Computed values

When the reaction Mo((CH3)3CN)2Cl2* → Mo((CH3)3CN)Cl2* + (CH3)3CN* on Mo(110) precovered with 9.1 CO per nm² (A = 1.75 nm²) is calculated with harmonic transition-state theory on r2SCAN+rVV10//rev-vdW-DF2 (remark: the same calculation in rev-vdW-DF2 missed its lab check on clean surfaces' barriers; the barrier may be far too high, as the path may not begin at the reactant's lowest pose; the surface itself rearranges; the layer rearranges into a higher form than its reference, and a lower one may exist; any barrier to entering the layer is left out; only an estimate, as no saddle converged; may be too fast, as any rise to the separated fragments isn't counted), the log10 of the unblocked reaction probability per gas-surface encounter at 300 °C (no blocking by the layer) is 0.0. We ran harmonic transition-state theory on RPBE//rev-vdW-DF2 on the reaction Rh(acac)(cod)* → Rh(cod)* + acac* on Rh(211) precovered with 1.1 acac per nm² (1.78 nm² cell, acac: acetylacetonate, cod: 1,5-cyclooctadiene) (remark: the barrier may be far too high, as the path may not begin at the reactant's lowest pose; may be too fast, as any rise to the separated fragments isn't counted) and found that its log10 of the unblocked reaction probability per gas-surface encounter at 300 °C (no blocking by the layer) is -20.5. We ran harmonic transition-state theory on optB88-vdW//rev-vdW-DF2 on the reaction Si3H8* → SiH3SiH2SiH2* + H* on Si-terminated NiSi2(111) precovered with 7.8 CO per nm² (A = 1.15 nm²) (remark: the same calculation in rev-vdW-DF2 missed its lab check on clean surfaces' barriers; the layer has a lower arrangement that the search missed; the surface itself rearranges; counts from the reactant's rearranged layer; the top may be too high, as its layer is in a higher form than the reactant's; the layer is metastable; any barrier to entering the layer is left out) and found that its log10 of the unblocked reaction probability per gas-surface encounter at 300 °C (no blocking by the layer) is -5.2. We ran harmonic transition-state theory on optB88-vdW//rev-vdW-DF2 on the surface reaction SiH4_ad → SiH3_ad + H_ad on Si-terminated WSi2(112) (tetragonal phase) in the presence of 18.5 coadsorbed W per nm² (A = 1.24 nm²) (remark: the same calculation in rev-vdW-DF2 missed its lab check on clean surfaces' barriers; the surface itself rearranges; the layer rearranges into a higher form than its reference, and a lower one may exist; the layer is metastable; only an estimate, as no saddle converged) and found that its log10 of the reactive sticking probability at 300 °C is 0.0. When the reaction SiHCl3* → SiCl3* + H* on Si-terminated Mo3Si(110) precovered with 11.8 N per nm² (1.35 nm² cell) is calculated with harmonic transition-state theory on r2SCAN+rVV10//rev-vdW-DF2 (remark: the same calculation in rev-vdW-DF2 missed its lab check on clean surfaces' barriers; the layer has a lower arrangement that the search missed; the surface itself rearranges; counts from the reactant's rearranged layer; may include a further rebuilding of the surface), the log10 of the unblocked reaction probability per gas-surface encounter at 300 °C (no blocking by the layer) is -4.0. We ran harmonic transition-state theory on RPBE//rev-vdW-DF2 on CoCl2* dissociation to CoCl* and Cl* on the Co/Si-terminated CoSi(100) surface with 13.7 preadsorbed Si atoms per nm² (A = 1.17 nm²) (remark: the saddle has no imaginary mode on a rigid slab) and found that its log10 of the reactive sticking probability at 300 °C is 0.0. When the dissociation of adsorbed NH3 into NH2* and H* on Ru(10-15) bearing 1.2 2,4-dimethylpentadienyl per nm² (1.69 nm² cell, dmpd: 2,4-dimethylpentadienyl) is calculated with harmonic transition-state theory on r2SCAN+rVV10//rev-vdW-DF2 (remark: the same calculation in rev-vdW-DF2 missed its lab check on clean surfaces' barriers; any barrier to entering the layer is left out), the log10 of the unblocked reaction probability per gas-surface encounter at 300 °C (no blocking by the layer) is 0.0. When the reaction Al(CH3CH(CH2)CH3)3* → Al(CH3CH(CH2)CH3)2* + CH3CH(CH2)CH3* on Al-terminated RuAl(100) precovered with 1.9 acac per nm² (1.61 nm² cell, acac: acetylacetonate) is calculated with harmonic transition-state theory on r2SCAN+rVV10//rev-vdW-DF2 (remark: the same calculation in rev-vdW-DF2 missed its lab check on clean surfaces' barriers; the barrier may be too high, as the path starts above the reactants' lowest state; any barrier to entering the layer is left out; only an estimate, as no saddle converged; may be too fast, as any rise to the separated fragments isn't counted), the log10 of the unblocked reaction probability per gas-surface encounter at 300 °C (no blocking by the layer) is -2.3.